First-principles data

We ran HSE on Ra2AuInO4 [P4/mmm] (+0.75% biaxial strain in the (110) plane) and found that its volume is 19.2 Å³ per atom.
We ran HSE on LaRu2Sb2 [I4/mmm] and found that its volume is 21.6 Å³ per atom.
When Hg2Zn4TeSSe4 [C2] (+1.2% shear strain between [100] and [010]) is calculated with GGA-PBEsol, the calculated band gap is 0.31 eV.
We ran GGA-PBEsol on alpha-NaFeO2-type SrHfN2 [R-3m] (-1% biaxial strain in the (0001) plane) and found that its energy relative to the unstrained cell is 3.645 meV/atom and its mean in-plane stress, positive in tension is -4.023 GPa.
We ran r2SCAN+SOC on Na2KPS4 [I-42m] (on the lattice of Na2TlPS4) and found that its calculated smallest direct gap is 2.958 eV.
We ran LDA on MoRu [P21/m] and found that its calculated band gap is 0.00 eV. Experimentally, Mo0.5Ru0.5 (alloy) has a band gap of 0 eV (a metal, no gap).
We ran mBEEF on V2SiMoC4 [P3m1] and found that its density of states within about 0.2 eV of the Fermi level is 0.489 states/eV per atom.
When BaYCuSe3 [Cmcm] (-2% biaxial strain in the (001) plane) is calculated with GGA-PBEsol (remark: doubtful), the mean electronic relative permittivity is 8.140 and the long-wavelength refractive index (mean over directions) is 2.853.